Computed values

amorphous Ga-Zn oxide (Ga:Zn = 1:5), O atom (bonded to 2 Ga and 2 Zn; 3.88 Å from the defect) at an O vacancy holding two H (charge +2; as one H on metal and a hydroxyl; the missing O was bonded to 1 Ga and 3 Zn; nearest metals Ga at 1.8 Å, Zn at 1.9 Å, Zn at 2.5 Å, Ga at 3.2 Å and Zn at 3.2 Å); DFT (r2SCAN) (remark: not checked against measurements; a learned potential made the glass; without the cell's charged background, about 0.2 eV higher per unit of positive charge; with the core hole its sign may differ); initial-state ΔBE(O 1s) vs. the O mean in the defect-free film 0.66 eV; initial-state oxygen 1s core-electron binding energy minus that of the same atom without the defect -0.26 eV